First-principles data

WN (I41md) was studied in LDA+SOC, where its electronic DOS in a window of about ±0.2 eV centered on the Fermi energy equals 0.381 states/eV per atom and its ⟨v$_F$⟩ equals 5.653 10⁵ m/s. Ti$_2$CrRh (P4/mmm) was studied in LDA (remark: doubtful: it includes the strain energy of another functional's geometry), where its formation energy equals -0.49 eV per atom. Ca$_2$MoO$_5$ (C2) (-1.5% biaxial strain in the (001) plane) was studied in HSE, where its a equals 10.33 Å, its lattice parameter b equals 4.291 Å, its c equals 6.460 Å, its crystallographic density D$_x$ equals 3.574 g cm⁻³, its average nearest-neighbor distance equals 1.945 Å and its shortest bond length from Ca to its first coordination sphere equals 2.277 Å. TlAg$_2$BiCl$_6$ (R$\bar{3}$) was studied in HSE, where its theoretical minimum direct energy gap equals 4.080 eV. Within MS1, Zr$_2$Nb$_2$FeCo (P42$_1$2) is found to have a formation energy of -0.09 eV per atom. LaYO$_2$Te (I4mm) (-0.8% biaxial strain in the (001) plane) was studied in r²SCAN, where its mean atomic volume equals 20.6 A^3/atom. Within MACE-MPA-0 (machine-learned potential), Sc$_2$SbS (R$\bar{3}$m) is found to have a mean atomic volume of 21.3 A^3/atom. Fe$_6$Al$_2$O (Fm$\bar{3}$m) (spins parallel) was studied in GGA-PBEsol, where its a equals 7.263 Å, its crystallographic density D$_x$ equals 7.023 g cm⁻³ and its average nearest-neighbor distance equals 2.042 Å. Within r2SCAN+rVV10, C$_6$H$_{18}$Br$_2$N$_2$Pd (C2/m) (remark: doubtful) is found to have a m$_h$* (harmonic average over directions) of 3.801 m₀. Z-phase NbCrN (+1.6% biaxial strain in the (100) plane, other dimensions held) was studied in revTPSS, where its theoretical E$_{gap}$ equals 0.00 eV. Within MACE-MPA-0 (machine-learned potential), Mo$_4$AlSn (I422) (remark: without LO-TO splitting) is found to have a highest phonon wavenumber at q = 0 (without LO–TO splitting) of 337 cm⁻¹. Cu$_3$NO$_3$Se (R3c) was studied in GGA-PBEsol (remark: doubtful), where its static dielectric constant ε$_0$ equals 12.5. Sr2RuS4 (I4/mmm) was studied in LDA, where its formation energy equals -1.49 eV per atom. BaAl$_2$Fe$_2$O$_7$ (P6$_3$/m) (at 4.5 GPa) was studied in r²SCAN, where its elastic constant C$_{44}$ equals 72.33 GPa, its highest spin magnetic moment among all atomic sites equals 4.062 μ_B, its ν (Hill average) equals 0.310, its polycrystalline longitudinal sound velocity equals 7.563 km/s, its S-wave velocity of the polycrystalline material equals 3.967 km/s and its Debye temperature from elastic constants equals 573.1 K. anti-K2NiF4-type Ca$_4$Bi$_2$O was studied in GGA-PBEsol, where its mean atomic volume equals 25.8 A^3/atom. Within LDA, Ti$_4$WC$_4$N (R$\bar{3}$m) is found to have an electronic DOS in a window of about ±0.2 eV centered on the Fermi energy of 0.346 states/eV per atom.